Simulation summary

Q: What does HSE06 ΔSCF on r²SCAN+rVV10 geometries give for a surface Si atom (bonded to 3 Si, and to Ni of the adsorbate; 1.3 Å below the adsorbate-free surface's top heavy atom; one of 2 alike) beside the adsorbed product of the step Si-H* + NiCp2 → Si-Ni(C5H5)* + CpH on H-terminated Si(100)-(2×1) (one H per dimer atom) (θ = 0.85 nm⁻²) (remark: its lab check passed, but had no case like this; the product may have lower forms)?
A: The core-level Si 2p3/2 binding energy (from the vacuum level of the adsorbate-free surface, calibrated to one measured line) is 103.93 eV and the core-level Si 2p3/2 binding-energy shift (relative to the substrate's own line) is 0.02 eV.